Computed values

[DFT (r2SCAN)] lanthanum digermanide (LaGe2) (P6/mmm): lowest optical phonon at the zone centre (negative if imaginary) = -31.99 cm⁻¹
[DFT (PBEsol)] NaYF4 (R-3m) (remark: doubtful): hole mass (harmonic mean over directions) = 2.135 m_e
[PET-OMat-S (machine-learned potential)] Ni2PtFe (Cmmm): volume = 12.5 Å³/atom
[DFT (PBE)] AlGaIn2O6 (R3), (11-20) plane strained biaxially by +1.5%: computed band gap = 2.09 eV
[DFT (PBE)] LaAu3 (Fm-3m), same cell size and shape as Mg3La: mean distance to the nearest neighbour = 3.249 Å, mean distance from the Au site to its 8 nearest neighbours = 3.249 Å
[DFT (LDA)] ZnHgS2 (P3m1): energy of formation = -0.53 eV/atom
[PBE+U] Cu2AlGaO4 (P-3m1): computed smallest direct gap = 2.765 eV
[DFT (PBE)] GaInSe2 (I222): density = 5.353 g/cm³, mean distance to the nearest neighbour = 2.700 Å, lattice constant a = 6.607 Å, lattice constant b = 7.978 Å, lattice constant c = 8.063 Å, mean distance from the Se site to its 2 nearest neighbours = 2.554 Å